NaH$_{2}$BS$_{3}$O$_{12}$ (space group P1) by r²SCAN+rVV10 -> E$_{f}$ -1.57 eV/atom
Hf$_{2}$SnO$_{6}$ (space group Pnnm) by DFT-r2SCAN -> E$_{f}$ -3.13 eV/atom
NaBaIrH$_{6}$ (space group F$\bar{4}$3m) by DFT-r2SCAN -> E$_{f}$ -0.62 eV/atom
La2ZnPtO6 (space group R-3) by DFT-HSE06 -> E$_{f}$ -2.29 eV/atom
Cs$_{2}$YScO$_{4}$ (space group Cmc2$_{1}$) by DFT-PBE -> E$_{f}$ -2.63 eV/atom
Rb$_{2}$TlAuS$_{2}$ (space group C2/c) by DFT-PBEsol -> E$_{f}$ -0.69 eV/atom
VSiF$_{6}$ (space group R$\bar{3}$) by r²SCAN+U -> E$_{f}$ -3.29 eV/atom
CrSCl (space group P3m1) by r²SCAN+rVV10 -> E$_{f}$ -1.28 eV/atom
U$_{2}$RuC$_{2}$ (space group I4/mmm) by DFT-r2SCAN -> E$_{f}$ -0.33 eV/atom
Mn2NiAu2 (space group I4/mmm) by DFT-r2SCAN -> E$_{f}$ -0.23 eV/atom
Ba$_{5}$Ti$_{3}$O$_{11}$ (space group Imm2) by DFT-r2SCAN -> E$_{f}$ -3.26 eV/atom
NiRhPtGe (space group Fmmm) by DFT-r2SCAN -> E$_{f}$ -0.33 eV/atom